First-principles data

## La$_{6}$Se$_{5}$S [C2/m]
r2SCAN+rVV10 results
principal component of the electric field gradient at the sulfur site: 0.24 ×10²¹ V/m²
EFG asymmetry parameter η at the S site: 0.16
magnitude of C$_{Q}$(S): 0.395 MHz
highest S NQR frequency: 0.198 MHz

## Fe$_{2}$Co$_{2}$Pt$_{3}$ [Cmmm]
r2SCAN results
Fe 3d electron count per atom (filled states): 6.5
E$_{F}$-referenced center of mass of the occupied Fe 3d partial DOS: -3.25 eV
Co 3d electron count per atom (filled states): 7.7
E$_{F}$-referenced center of mass of the occupied Co 3d partial DOS: -2.87 eV
Pt 5d electron count per atom (filled states): 9.0
E$_{F}$-referenced center of mass of the occupied Pt 5d partial DOS: -3.82 eV

## Y$_{4}$NiAg$_{3}$ [P4/mmm]
r2SCAN results
plasma energy: 4.99 eV
rms Fermi velocity ⟨v_F²⟩^(1/2): 5.77 ×10⁵ m/s
electrical resistivity times electron MFP: 11.8 ×10⁻¹⁶ Ω m²
lowest free-carrier plasma energy: 4.96 eV
Drude plasma energy (maximum over directions): 5.00 eV
ρλ product along the best axis: 11.4 ×10⁻¹⁶ Ω m²

## C$_{18}$H$_{28}$N$_{4}$O$_{2}$S$_{2}$Si [P$\bar{1}$]
r2SCAN+rVV10 results
linear pressure coefficient of E$_{g}$: -74.7 meV/GPa
theoretical volume deformation potential of the band gap a$_{V}$: 0.86 eV
theoretical hydrostatic deformation potential of the lowest direct gap (dE/d ln V): 0.82 eV
bulk modulus of elasticity: 11.5 GPa

## Sr2Pd3Ag [P63/mmc]
r2SCAN results
principal component of the electric field gradient at the strontium site: -0.51 ×10²¹ V/m²
EFG asymmetry parameter η at the Sr site: 0.00
magnitude of C$_{Q}$(Sr): 3.75 MHz
highest Sr NQR frequency: 0.625 MHz
principal component of the electric field gradient at the palladium site: -10.9 ×10²¹ V/m²
EFG asymmetry parameter η at the Pd site: 0.22

## Ni$_{4}$Zn$_{5}$ [I4/mmm]
r2SCAN results
volume-specific absorption cross-section σ$_{abs}$/V of a small sphere in H₂O (400–700 nm): 19 μm²/μm³
volume-specific absorption cross-section σ$_{abs}$/V of a small sphere in H₂O (700–1350 nm): 5.6 μm²/μm³

## Ba$_{2}$B$_{2}$O$_{5}$ [P$\bar{1}$]
r2SCAN results
stiffness coefficient c$_{11}$: 103 GPa
stiffness coefficient c$_{12}$: 54.0 GPa
stiffness coefficient c$_{13}$: 65.2 GPa
stiffness coefficient c$_{22}$: 65.9 GPa
stiffness coefficient c$_{23}$: 42.6 GPa
stiffness coefficient c$_{33}$: 101 GPa

## CuGa$_{2}$SeS$_{3}$ [P1]
r2SCAN results
electronic density of states at the Fermi level N(E$_{F}$): 0.49 per eV per atom

## Ca$_{3}$Sn$_{2}$O$_{7}$ [Cmc2$_{1}$], 119Sn nuclear gamma resonance (NGR) spectrum
r2SCAN results
isomeric shift of Sn referred to CaSnO$_{3}$ or SnO$_{2}$: 0.12 mm/s
quadrupole splitting ΔE$_{Q}$ of Sn: 0.46 mm/s
principal component of the electric field gradient at the tin site: -5.53 ×10²¹ V/m²
EFG asymmetry parameter η at the Sn site: 0.07

## FePt$_{6}$Zn [P4/mmm]
r2SCAN results
stiffness coefficient c$_{11}$: 320 GPa
stiffness coefficient c$_{12}$: 198 GPa
stiffness coefficient c$_{13}$: 204 GPa
stiffness coefficient c$_{33}$: 320 GPa
stiffness coefficient c$_{44}$: 105 GPa
stiffness coefficient c$_{66}$: 105 GPa

## Nb$_{2}$Co$_{3}$Rh$_{3}$ [Pmmm]
r2SCAN results
average Bader volume per Nb atom: 12.2 Å³
average Bader volume per Co atom: 11.8 Å³
average Bader volume per Rh atom: 16.0 Å³

## Ca$_{2}$SiF$_{8}$ [C2/m]
r2SCAN shifted to the HSE06 gap results
n(0): 1.43
ε$_{∞}$: 2.04
refractive index n (λ = 589 nm): 1.43
birefringence in the long-wavelength limit: 0.024
birefringence at 589 nm: 0.025
V$_{d}$: 120

## Ba$_{2}$RuIrGe$_{2}$ [P$\bar{4}$m2]
r2SCAN+rVV10 results
average Bader volume per Ba atom: 32.7 Å³
average Bader volume per Ru atom: 18.8 Å³
average Bader volume per Ir atom: 21.8 Å³
average Bader volume per Ge atom: 24.0 Å³

## SrMn2(P2O7)2 [P-1]
r2SCAN+U results
average Bader volume per Sr atom: 17.6 Å³
average Bader volume per Mn atom: 7.8 Å³
average Bader volume per P atom: 2.8 Å³
average Bader volume per O atom: 15.2 Å³

## Y$_{2}$AuAl$_{6}$Ge$_{4}$ [R$\bar{3}$m]
r2SCAN results
mean Bader charge on yttrium atoms: 1.67 e
mean Bader charge on gold atoms: -4.14 e
mean Bader charge on aluminum atoms: 1.81 e
mean Bader charge on germanium atoms: -2.52 e

## RbCu$_{2}$BrCl$_{2}$ [P2$_{1}$/m]
r2SCAN+rVV10 results
E$_{hull}$: 19 meV atom⁻¹
cohesive energy: 3.29 eV/atom
ρ$_{calc}$: 4.18 g cm⁻³

## shandite-type Ni3Sn2S2 [R-3m]
r2SCAN results
R(450 nm): 44 %
R(550 nm): 47 %
R(633 nm): 52 %
R(650 nm): 52 %

## Nb$_{4}$InGeC$_{2}$ [P$\bar{6}$m2]
r2SCAN results
shortest Nb–C distance: 2.19 angstrom
shortest Nb–Ge distance: 2.71 angstrom
shortest Nb–In distance: 3.03 angstrom

## C$_{8}$H$_{18}$BBr$_{2}$NO$_{2}$ [P$\bar{1}$]
r2SCAN+rVV10 results
effective mass of holes at an angle of 10° to [011]: 28 m_e
hole mass 12° off the bc-plane normal: 35 m_e

## Na$_{2}$MnGaF$_{8}$ [Cmmm]
HSE06 results
maximum absolute local magnetic moment on Mn (atomic-sphere integration): 3.25 μ_B

## FeCo$_{2}$Al$_{8}$ [Immm]
r2SCAN results
G: 81.2 GPa
elastic modulus (E): 202 GPa
Poisson's coefficient ν: 0.24
ρ$_{calc}$: 4.33 g cm⁻³
bulk modulus of elasticity: 128 GPa
Ranganathan–Ostoja-Starzewski anisotropy index: 0.82

## NiIr$_{3}$Si$_{2}$ [P$\bar{4}$m2]
r2SCAN results
Ni 3d electron count per atom (filled states): 8.9
E$_{F}$-referenced center of mass of the occupied Ni 3d partial DOS: -1.84 eV
Ir 5d electron count per atom (filled states): 8.1
E$_{F}$-referenced center of mass of the occupied Ir 5d partial DOS: -3.06 eV
Si 3p electron count per atom (filled states): 2.8
E$_{F}$-referenced center of mass of the occupied Si 3p partial DOS: -4.85 eV

## Ti4FeCo3 [P4/mmm]
r2SCAN results
real part ε$_{1}$ of the complex permittivity for 633 nm light: 14
absorptive part ε$_{2}$ of the complex permittivity for 633 nm light: 21

## La$_{2}$SbS [R$\bar{3}$m]
r2SCAN+rVV10 results
E$_{f}$: -2.0 eV/atom

## RbAg$_{2}$VS$_{4}$ [Ama2]
r2SCAN+rVV10 results
electron density-of-states effective mass: 4.4 m_e
effective DOS N$_{c}$ (T = 300 K): 2.3e+20 per cm³
spacing of the two lowest CBs: 0.00 eV
m$_{h}$: 1.6 m_e
density-of-states mass m$_{d}$* for holes: 5.0 m_e
N$_{v}$ at 300 K: 2.8e+20 per cm³

## CaAg$_{2}$F$_{4}$ [Cmmm]
HSE06 results
theoretical bandgap: 2.9 eV

## TiCrC [P-62m]
r2SCAN results
magnitude of C$_{Q}$(Cr): 10.3 MHz
highest Cr NQR frequency: 5.14 MHz

## Ba$_{2}$NiPoO$_{6}$ [C2/m]
r2SCAN+U results
E$_{hull}$: 16 meV atom⁻¹
ρ$_{calc}$: 7.16 g cm⁻³
SOC-corrected formation energy: -1.894 eV/atom

## Y$_{8}$Ge$_{3}$CTe$_{4}$ [R$\bar{3}$m]
r2SCAN+rVV10 results
E$_{F}$-referenced center of mass of the occupied C 2p partial DOS: -1.46 eV
Te 5s electron count per atom (filled states): 1.6
E$_{F}$-referenced center of mass of the occupied Te 5s partial DOS: -11.60 eV
Te 5p electron count per atom (filled states): 4.6
E$_{F}$-referenced center of mass of the occupied Te 5p partial DOS: -3.21 eV

## Ca$_{2}$Pd$_{4}$AgGa$_{3}$ [P$\bar{4}$m2]
r2SCAN results
Ga 4p electron count per atom (filled states): 2.3
E$_{F}$-referenced center of mass of the occupied Ga 4p partial DOS: -2.88 eV

## Rb$_{2}$PbSnBr$_{6}$ [P2$_{1}$/c]
r2SCAN+rVV10 results
mean Bader charge on rubidium atoms: 0.86 e
mean Bader charge on lead atoms: 1.18 e
mean Bader charge on tin atoms: 1.21 e
mean Bader charge on bromine atoms: -0.68 e

## Cs$_{2}$Li$_{3}$I$_{5}$ [C2/m]
r2SCAN+rVV10 shifted to the HSE06 gap results
direct absorption onset at α = 1 μm⁻¹: 5.10 eV
theoretical onset energy in excess of the band gap E$_{g}$: 0.15 eV
direct absorption onset at α = 10 μm⁻¹: 5.80 eV
absorption coefficient at 589 nm from direct transitions: 0.00 per μm
ideal PCE at 0.5 μm absorber thickness (direct transitions only): 0.0 %